Q: What does hybrid DFT (HSE06) give for InGa2BSb4 in Pm, #6 ((001) biaxial strain, ε∥ = +3%, ε⊥ = 0) (remark: doubtful: the average over energy may be far from the value at the Fermi level itself, and can even change the other way)?
A: The N(E) within ~0.2 eV of EF is 0.025 states/eV per atom.

Q: What does DFT (r2SCAN) give for ZrRuZnIn in F-43m (on the lattice of ZrCoZnIn)?
A: The N(E) within ~0.2 eV of EF is 0.765 states/eV per atom, the Fermi-surface average of vF is 3.398 10⁵ m/s, the Drude ħω_p (rms average over x, y and z) is 4.239 eV and the (ρλ)_avg over directions is 11.04 10⁻¹⁶ Ω m².

Q: What does LDA+SOC give for Cu3Sn in P6_3/mmc, #194 (-1.5% equibiaxial strain in (11-20))?
A: The N(E) within ~0.2 eV of EF is 0.279 states/eV per atom.

Q: What does DFT-PBEsol give for B2 NiMn (uniaxially strained by +1.6% along [110])?
A: The N(E) within ~0.2 eV of EF is 0.743 states/eV per atom, the Fermi-surface average of vF is 3.378 10⁵ m/s, the near-EF spin polarization is -60.72 %, the largest local spin magnetic moment μ_spin is 3.428 Bohr magnetons, the E_strained − E_unstrained is -0.451 meV atom⁻¹ and the stress along the uniaxial loading direction (positive for tension) is 1.386 GPa.

Q: What does r2SCAN+rVV10 give for Sc3Bi2 in R-3m, #166?
A: The N(E) within ~0.2 eV of EF is 1.017 states/eV per atom.

Task: estimate the hybrid DFT (HSE06) result for Mn3Pd in Pm-3m, #221.
Answer: N(E) within ~0.2 eV of EF 0.269 states/eV per atom, near-EF spin polarization -28.58 % and largest local spin magnetic moment μ_spin 3.833 Bohr magnetons

Q: What does DFT-PBEsol give for V6CO2 in P-31m, #162?
A: The N(E) within ~0.2 eV of EF is 0.783 states/eV per atom, the arithmetic mean of the Voigt and Reuss shear moduli is 103.2 GPa, the VRH Young's modulus is 273.1 GPa, the stiffness matrix element C11 is 374.9 GPa, the stiffness matrix element C12 is 183.7 GPa and the stiffness matrix element C13 is 205.5 GPa.

Task: estimate the DFT-PBEsol result for YPt3P in P4mm, #99.
Answer: N(E) within ~0.2 eV of EF 0.450 states/eV per atom, arithmetic mean of the Voigt and Reuss shear moduli 76.03 GPa, VRH Young's modulus 201.2 GPa, stiffness matrix element C11 264.4 GPa, stiffness matrix element C12 145.7 GPa and stiffness matrix element C13 141.1 GPa

Q: What does hybrid DFT (HSE06) give for Pt3Pd in I4/mmm, #139 (+3% equibiaxial strain in (001))?
A: The N(E) within ~0.2 eV of EF is 1.076 states/eV per atom, the Fermi-surface average of vF is 3.578 10⁵ m/s, the E_strained − E_unstrained is 4.005 meV atom⁻¹ and the average in-plane normal stress (+ tensile, − compressive) is 1.857 GPa.

Q: What does TPSS give for Nb3Pd2 in I4/mmm (-3% biaxial strain in the (001) plane)?
A: The N(E) within ~0.2 eV of EF is 0.735 states/eV per atom.

Task: estimate the hybrid DFT (HSE06) result for Nb6SnBi in Pm-3, #200.
Answer: N(E) within ~0.2 eV of EF 0.726 states/eV per atom

Q: What does hybrid DFT (HSE06) give for GaAl2BSb4 in P3m1?
A: The N(E) within ~0.2 eV of EF is 0.020 states/eV per atom.